Calculated properties

crystal  functional  remark  work of interfacial separation [J m-2]
CuAl₂(101) [I4/mcm] on top of MgO(100) [Fm3̄m], lattice match 2  r2SCAN+rVV10  this method failed a lab check: work of separation  0.657